Calculated properties

Formula; Symmetry; System; Functional; Calculated energy gap [eV]; experiment
RbTaTeO6; P4_122; -; DFT-HSE06; 3.89; -
WO3; R3c; -; DFT-HSE06; 3.54; WO3 (monoclinic): band gap 2.6 eV (approximate value)
Rb2Ge2Se5; R3; -; r2SCAN+rVV10; 2.07; -
Au8Al16H; Imm2; no spin; DFT-r2SCAN; 0.00; -
K8Sr8BiV7O32; P1; -; DFT-HSE06; 3.89; -
Co5Pt4; Cmcm; -; DFT-r2SCAN; 0.00; -
Ac3BiS3; R3c; -; r2SCAN+rVV10; 0.91; -
K3Ba(CN2)(OCN)3; P1; -; DFT-HSE06; 4.07; -
LuSiBO5; P2_1/c; -; DFT-HSE06; 7.26; -
BiHf16Ti5O44; P1; -; DFT-HSE06; 2.19; -
CuZn2AlS4; I-4; -; DFT-HSE06; 2.98; -
BeHgSi2As4; I-4; -; DFT-HSE06; 1.68; -